Calculated properties

Compound	Symmetry	Case	Method	Remark	Result
a-InGaZnO4 (cooling rate 3 K/ps)	-	O atom (of a hydroxyl; neighbours Zn at 1.96 Å (which has 4 O), Zn at 2.01 Å (5 O); H at 0.968 Å; 0.97 Å from the defect) at an O vacancy holding two H (charge +2; as one H on metal and a hydroxyl; the missing O was bonded to 1 In, 1 Ga and 1 Zn; nearest metals In at 2.0 Å, Ga at 2.0 Å, Zn at 2.5 Å, Zn at 2.9 Å and Ga at 2.9 Å)	LAK ΔSCF on r2SCAN geometries	a learned potential made the glass; without the cell's charged background, about 0.2 eV higher per unit of positive charge	XPS chemical shift ΔE_b of the O 1s level relative to its mean in the defect-free film 1.25 eV
baddeleyite-type HfO2	-	H in an interstitial position, charge -1, atom: O with 4 Hf at 2.09 to 2.30 Å, 2.2 Å from the defect	HSE06 ΔSCF on r2SCAN geometries	such values missed their lab check	O 1s core-level shift relative to the same site in the perfect crystal -0.58 eV; O 1s core-level binding energy shift relative to the average over O sites in the perfect crystal -0.32 eV
pristine p(2×2)-reconstructed Si(100) with buckled dimers	-	O atom (in ClMoO2; bonded to Mo) of the adsorbed product of the step MoO2Cl2 → MoO2Cl* + Cl*, adsorbed at an areal density of 0.85/nm²	r2SCAN ΔSCF on r2SCAN+rVV10 geometries	not checked against measurements; the product may have lower forms; less sure, as electrons probably drifted into a level that the hole pulls down	ΔE_B(O 1s) relative to Mo-bonded O in MoO2Cl2 gas -2.62 eV; final-state term of ΔBE(O 1s) vs. gas-phase MoO2Cl2 (reference O bonded to Mo) -2.37 eV
O-precovered Ru(0001) (0.25 ML, hcp sites, 2×2)	-	O atom (in O2; bonded to O, and to 2 Ru of the surface) of reacted O3 (split into O (on Ru) and O2 (on Ru)), adsorbed at an areal density of 0.99/nm²	r2SCAN ΔSCF on r2SCAN+rVV10 geometries	not checked against measurements; other products may be lower	core-level O 1s binding-energy shift (relative to O bonded to 2 O in gaseous O3, after adding the adsorbate-free surface's work function) -10.91 eV; initial-state part of the O 1s shift (relative to O bonded to 2 O in gaseous O3, after adding the adsorbate-free surface's work function) -5.29 eV; final-state (screening) part of the O 1s shift (relative to O bonded to 2 O in gaseous O3, after adding the adsorbate-free surface's work function) -5.62 eV
α-cristobalite SiO2(101) with 4.9 Q³ silanols/nm²	-	O atom (in C8H21HfO4; bonded to H, C and Hf; donating an H bond to O) of reacted Hf(OEt)4 (turned into C8H21HfO4 (with H from the slab, on O)), adsorbed at an areal density of 0.61/nm²	HSE06 ΔSCF on r2SCAN+rVV10 geometries	not checked against measurements; other products may be lower	core-level O 1s binding-energy shift (relative to O bonded to C and Hf in gaseous Hf(OEt)4) 2.12 eV
bilayer of a-HfO2 on top of a-In3GaZn2O8	-	O atom (bonded to 1 Ga at 1.84 Å and 2 In at 2.12 to 2.21 Å; 5.7 Å into the amorphous In3GaZn2O8 from the interface) in a stack	r2SCAN ΔSCF on HSE06 geometries	atoms' shifts narrowly missed their lab check; one small model of the interface	core-level shift (CLS) of O 1s from its mean binding energy at interior sites of the amorphous In3GaZn2O8 0.08 eV
In-Ga-Zn oxide (amorphous, 2:1:1 metal atomic ratio)	-	O atom (of a hydroxyl; neighbours In at 2.24 Å (which has 5 O), In at 2.35 Å (6 O), In at 2.48 Å (4 O); H at 0.968 Å; 0.97 Å from the defect) at interstitial H (charge -1; as a hydroxyl; nearest metals In at 2.7 Å, In at 2.8 Å, In at 2.9 Å, Ga at 2.9 Å and Ga at 2.9 Å)	HSE06 ΔSCF on r2SCAN geometries	a learned potential made the glass; metals trap two of the electrons, and in HSE06 such forms are almost never as stable as charge +1; includes a lasting rearrangement of the glass; without the cell's charged background, about 0.2 eV higher per unit of positive charge	XPS chemical shift ΔE_b of the O 1s level relative to its mean in the defect-free film 1.56 eV
TiN(001)/a-Al2O3/TiN(001) stack with 5.2 extra O atoms per nm²	-	O atom (bonded to 5 Ti at 2.06 to 2.27 Å; 0.1 Å from the defect's centre; in the electrode's outer plane) at an N vacancy (in the electrode's outer plane) in a stack	LAK ΔSCF on r2SCAN geometries	atoms' shifts narrowly missed their lab check; one small model of the interface; the stack has a lower, rebuilt form; includes a wider rearrangement of the stack; atoms move off their sites	O 1s core-level shift relative to the same atom in the defect-free structure 0.65 eV
In-Ga-Zn oxide (amorphous, 4:2:3 metal atomic ratio)	-	O atom (neighbours Ga at 1.82 Å (which has 4 O), Zn at 1.95 Å (4 O), In at 2.23 Å (5 O)), melt-quench model no. 2, without defects	LAK ΔSCF on r2SCAN geometries	not checked against measurements; a learned potential made the glass	XPS chemical shift ΔE_b of the O 1s level relative to its mean in the defect-free film -0.02 eV
interface model of monoclinic HfO2(001) on a-SiO2	-	O atom (bonded to 3 Hf at 2.02 to 2.09 Å; 2.9 Å from the defect's centre; 3.2 Å into the monoclinic HfO2 from the interface) at an O vacancy with added 2 H (charge -2; 1.2 Å into the monoclinic HfO2 from the interface) in a stack	r2SCAN ΔSCF on HSE06 geometries	atoms' shifts narrowly missed their lab check; one small model of the interface	O 1s core-level shift relative to the same atom in the defect-free structure -0.57 eV
unstrained Si0.75Ge0.25(001) with an overlayer of SiO2	-	O atom (bonded to 2 Si at 1.61 to 1.62 Å with an angle of 158°; 0.2 Å into the Si0.75Ge0.25 from the interface) in a stack	PBEsol ΔSCF on HSE06 geometries	atoms' shifts narrowly missed their lab check; one small model of the interface; the alloy is an ordered stand-in; includes this model's interface dipole	core-level shift (CLS) of O 1s from its mean binding energy at interior sites of the amorphous SiO2 -1.36 eV; initial-state O 1s core-level shift with respect to the average line position inside the a-SiO2 -0.22 eV; final-state term of ΔE_B(O 1s) relative to the mean line inside the a-SiO2 -1.14 eV
a-SiO2-coated a-InGaZnO4 (model structure 2)	-	O atom (bonded to 3 Si at 1.75 to 1.88 Å; 4.6 Å from the defect's centre; 4.8 Å into the amorphous SiO2 from the interface) at an O vacancy (charge +2; 4.4 Å into the amorphous SiO2 from the interface) in a stack	r2SCAN ΔSCF on HSE06 geometries	atoms' shifts narrowly missed their lab check; one small model of the interface; not converged with the cell's size	O 1s core-level shift relative to the same atom in the defect-free structure 2.92 eV
bilayer of a-Al2O3 on top of a-InGaZnO4	-	O atom (bonded to 2 Al at 1.70 to 1.77 Å with an angle of 133°; 2.2 Å from the defect's centre; 2.2 Å into the amorphous Al2O3 from the interface) at an O vacancy (charge 0; 0.4 Å into the amorphous Al2O3 from the interface) in a stack	r2SCAN ΔSCF on HSE06 geometries	atoms' shifts narrowly missed their lab check; one small model of the interface; includes a wider rearrangement of the stack; not converged with the cell's size	O 1s core-level shift relative to the same atom in the defect-free structure -0.81 eV
hydroxylated monoclinic ZrO2(-111) surface (4.5 bridging OH/nm²)	-	O atom (in C6H18N3O3Zr; bonded to C and O) of the adsorbed product of the step O-Zr(NMe2)3* + O3 → O-Zr(NMe2)2(NMeCH2-OOOH)* (earlier: Zr(NMe2)4 binds at O-H and loses NMe2 as HNMe2), adsorbed at an areal density of 0.75/nm²	r2SCAN ΔSCF on r2SCAN+rVV10 geometries	not checked against measurements; the product may have lower forms; less sure, as electrons probably drifted into a level that the hole pulls down	O 1s binding energy shift relative to O bonded to O in gas-phase O3 -3.57 eV; O 1s final-state shift with respect to O bound to O in gas-phase O3 -2.60 eV
SiO2/GaN stack with interfaces on the polar GaN faces	-	O atom (bonded to 2 Si at 1.63 to 1.65 Å with an angle of 140°; 3.2 Å from the defect's centre; 2.3 Å into the amorphous SiO2 from the interface at the Ga face (0001) of GaN) at an O vacancy (charge 0; 4.4 Å into the amorphous SiO2 from the interface at the Ga face (0001) of GaN) in a stack	r2SCAN ΔSCF on HSE06 geometries	atoms' shifts narrowly missed their lab check; one small model of the interface	O 1s core-level shift relative to the same atom in the defect-free structure 0.00 eV
amorphous indium-gallium oxide (1:5 In:Ga)	-	O atom (of those within 4 Å) whose 1s level changes most at interstitial H (charge -1)	LAK ΔSCF on r2SCAN geometries	not checked against measurements; a learned potential made the glass; without the cell's charged background, about 0.2 eV higher per unit of positive charge; some sites include a lasting rearrangement of the glass; most sites probably have a lower form	average O 1s chemical shift from the mean oxygen binding energy in the defect-free film (8 sites) -0.50 eV; O 1s BE shift vs. the defect-free film's O mean (lowest of 8 sites) -1.23 eV; O 1s chemical shift with respect to the average O 1s binding energy in the defect-free film, highest of 8 sites -0.08 eV; O 1s ⟨ΔE_b⟩ over the 4 sites with bonds to 3 Ga (zero at the mean O binding energy of the film without defects) -0.40 eV; ΔE_B(O 1s) averaged over the 3 sites with a first coordination shell of 1 In and 2 Ga, measured from the mean O value in the film without defects -0.66 eV
bilayer of a-Al2O3 on top of a-Si3N4	-	O atom (bonded to 3 Al at 1.80 to 1.87 Å; 4.6 Å into the amorphous Al2O3 from the interface) in a stack	PBEsol ΔSCF on HSE06 geometries	atoms' shifts narrowly missed their lab check; one small model of the interface	core-level shift (CLS) of O 1s from its mean binding energy at interior sites of the amorphous Al2O3 -0.45 eV; initial-state O 1s core-level shift with respect to the average line position inside the a-Al2O3 -0.33 eV; final-state term of ΔE_B(O 1s) relative to the mean line inside the a-Al2O3 -0.12 eV
fully H-covered 4H-SiC(0001) (one adatom on each surface Si site)	-	O atom (in H3O4Ru; bonded to H and Ru, and to Si of the surface; O-Ru 2.14 Å, O-surface Si 1.76 Å; one of 2 alike) of reacted RuO4 (split into ORu (on C and Si) and 3 × OH (with H from the slab, on Si)), adsorbed at an areal density of 1.02/nm²	HSE06 ΔSCF on r2SCAN+rVV10 geometries	not checked against measurements; other products may be lower	ΔE_B(O 1s) relative to Ru-bonded O in RuO4 gas -2.47 eV
uncovered, distorted (100) face of TaN in its cubic phase	-	O atom (bonded to C, and to Ta of the surface) of intact adsorbed acetic acid, adsorbed at an areal density of 0.65/nm²	r2SCAN ΔSCF on r2SCAN+rVV10 geometries	not checked against measurements; the thin slab distorts; the surface is metastable, as it has a lower form; the slab is probably too thin, so it may be 0.4 eV off; at best metastable, as a reacted form is lower	O 1s XPS chemical shift referenced to O bonded to C in the free AcOH molecule after addition of the adsorbate-free surface's work function -3.09 eV; initial-state contribution to the oxygen 1s chemical shift from oxygen bonded to carbon in AcOH vapour, corrected by adding the adsorbate-free substrate's work function -0.06 eV; final-state contribution to the O 1s core-level shift relative to O bonded to C in gas-phase AcOH, with the work function of the adsorbate-free surface added -3.03 eV
Al2O3-on-SiO2 dielectric stack on the (001) surface of silicon	-	O atom (bonded to 2 Si at 1.58 to 1.60 Å with an angle of 134°; 0.3 Å into the amorphous Al2O3 from the SiO2/Al2O3 interface nearest the channel's upper face) in a stack	r2SCAN ΔSCF on HSE06 geometries	atoms' shifts narrowly missed their lab check; one small model of the interface; includes this model's interface dipole	O 1s BE shift (vs. mean line inside the a-SiO2 on top of the channel) 0.64 eV
alpha-Al2O3	R-3c	C on Al's site next to interstitial O, charge -1, atom: O with 1 C at 1.17 Å, part of the defect	HSE06 ΔSCF on r2SCAN geometries	such values missed their lab check	O 1s core-level shift relative to the perfect crystal -0.05 eV
amorphous Al2O3 on amorphous InGa3Zn2O8	-	O atom (bonded to 1 H at 0.96 Å, 1 Ga at 1.95 Å and 1 Zn at 2.06 Å; bonded to the added H; 1.6 Å into the amorphous InGa3Zn2O8 from the interface) at an O vacancy with added 2 H (charge +2; 0.9 Å into the amorphous InGa3Zn2O8 from the interface) in a stack	HSE06 ΔSCF	atoms' shifts narrowly missed their lab check; one small model of the interface; includes a wider rearrangement of the stack	O 1s core-level shift with respect to the mean binding energy in the interior of a-InGa3Zn2O8 without the defect 1.56 eV
monoclinic HfO2(010) between TiN(001) electrodes	-	O atom (bonded to 2 Hf at 1.99 to 2.01 Å and 1 Ti at 2.36 Å; 2.0 Å from the defect's centre; 2.3 Å into the monoclinic HfO2(010) from the electrode's outer plane) at an O vacancy (4.2 Å into the monoclinic HfO2(010) from the electrode's outer plane) in a stack	r2SCAN ΔSCF	atoms' shifts narrowly missed their lab check; one small model of the interface; the stack has a lower, rebuilt form; atoms move off their sites; the shift's zero is unsure by a few tenths of an eV	ΔBE(O 1s) vs. the defect-free m-HfO2(010) mean at 3–5.5 Å from the metal -0.29 eV
Al2O3/Si(001)	-	O atom (bonded to 2 Al at 1.69 to 1.71 Å with an angle of 121°; 2.5 Å into the amorphous Al2O3 from the interface) in a stack	PBEsol ΔSCF on HSE06 geometries	atoms' shifts narrowly missed their lab check; one small model of the interface	core-level shift (CLS) of O 1s from its mean binding energy at interior sites of the amorphous Al2O3 -1.11 eV; initial-state O 1s core-level shift with respect to the average line position inside the a-Al2O3 -0.90 eV; final-state term of ΔE_B(O 1s) relative to the mean line inside the a-Al2O3 -0.21 eV
ZnO	-	O-site P, charge -1, atom: O with 4 Zn at 1.95 to 2.00 Å, 3.4 Å from the defect	HSE06 ΔSCF on r2SCAN geometries	such values missed their lab check	O 1s core-level shift relative to the perfect crystal -0.61 eV
In-Ga-Zn oxide (amorphous, 2:1:2 metal atomic ratio)	-	O atom (neighbours Zn at 1.95 Å (which has 4 O), Zn at 1.97 Å (5 O), Zn at 1.98 Å (3 O), In at 2.21 Å (4 O); 2.68 Å from the defect) at interstitial H (charge -1; as H on metal; nearest metals Zn at 1.6 Å, In at 2.0 Å, Zn at 2.8 Å, Zn at 3.5 Å and Zn at 3.6 Å)	r2SCAN ΔSCF	not checked against measurements; a learned potential made the glass; usually not the lowest form at this charge; without the cell's charged background, about 0.2 eV higher per unit of positive charge	XPS chemical shift ΔE_b of the O 1s level relative to its mean in the defect-free film -0.72 eV
clean GaN(10-10)	-	O atom (in C2H5O; bonded to C, and to Ga of the surface) of reacted EtOH (split into C2H5O (on Ga) and H (on N)), adsorbed at an areal density of 1.01/nm²	HSE06 ΔSCF on r2SCAN+rVV10 geometries	not checked against measurements; other products may be lower	core-level O 1s binding-energy shift (relative to O bonded to H and C in gaseous EtOH) -3.47 eV
amorphous indium-gallium oxide (3:1 In:Ga)	-	O atom (of those within 4 Å) whose 1s level changes most at an O vacancy holding one H (charge -1; with two electrons trapped on metals)	HSE06 ΔSCF on r2SCAN geometries	not checked against measurements; a learned potential made the glass; without the cell's charged background, about 0.2 eV higher per unit of positive charge; most sites may ionize in a larger cell; some sites include a lasting rearrangement of the glass; most sites are probably less stable than at charge +1	average O 1s chemical shift from the mean oxygen binding energy in the defect-free film (9 sites) -0.29 eV; O 1s BE shift vs. the defect-free film's O mean (lowest of 9 sites) -0.93 eV; O 1s chemical shift with respect to the average O 1s binding energy in the defect-free film, highest of 9 sites 0.47 eV; ΔE_B(O 1s) averaged over the 4 sites with a first coordination shell of 2 In and 1 Ga, measured from the mean O value in the film without defects -0.10 eV; O 1s ⟨ΔE_b⟩ over the 4 sites with bonds to 3 In (zero at the mean O binding energy of the film without defects) -0.57 eV
HfO2/SiO2 on Si(001) (model 2)	-	O atom (bonded to 3 Hf at 2.07 to 2.09 Å; 4.5 Å into the amorphous HfO2 from the SiO2/HfO2 interface nearest the channel's lower face) in a stack	r2SCAN ΔSCF on HSE06 geometries	atoms' shifts narrowly missed their lab check; one small model of the interface; includes this model's interface dipole	O 1s BE shift (vs. mean line inside the a-SiO2 on top of the channel) -1.83 eV
amorphous indium-zinc oxide (1:5 In:Zn)	-	O atom (neighbours Zn at 1.97 Å (which has 3 O), Zn at 1.97 Å (4 O), Zn at 1.98 Å (4 O), In at 2.13 Å (5 O); 3.66 Å from the defect) at an O vacancy holding one H (charge +1; as H on metal; the missing O was bonded to 1 In and 3 Zn; nearest metals Zn at 1.9 Å, Zn at 2.0 Å, In at 2.4 Å, Zn at 2.8 Å and Zn at 3.1 Å)	r2SCAN ΔSCF	not checked against measurements; a learned potential made the glass; without the cell's charged background, about 0.2 eV higher per unit of positive charge	XPS chemical shift ΔE_b of the O 1s level relative to its mean in the defect-free film 0.62 eV
bare NiSi(010), in the setting Pnma, whose b is the shortest axis	-	O atom (bonded to 2 Si of the surface) of reacted NO (split into N (on Ni and Si) and O (on Si)), coverage 0.89 per nm²	RPBE ΔSCF on r2SCAN+rVV10 geometries	not checked against measurements; the thin slab distorts; the surface is metastable, as it has a lower form; other products may be lower	E_B(O 1s) + Φ(adsorbate-free surface) − E_B(O 1s of O bonded to 2 H in gas-phase H2O) -4.96 eV
In-Ga-Zn oxide (amorphous, 3:1:2 metal atomic ratio)	-	O atom (of a hydroxyl; neighbours In at 2.20 Å (which has 6 O), In at 2.23 Å (6 O), In at 2.27 Å (5 O); H at 0.999 Å; 1.0 Å from the defect) at interstitial H (charge +1; as a hydroxyl; nearest metals In at 2.6 Å, In at 2.6 Å, In at 2.7 Å, Ga at 2.8 Å and Ga at 2.9 Å)	LAK ΔSCF on r2SCAN geometries	a learned potential made the glass; without the cell's charged background, about 0.2 eV higher per unit of positive charge	XPS chemical shift ΔE_b of the O 1s level relative to its mean in the defect-free film 1.47 eV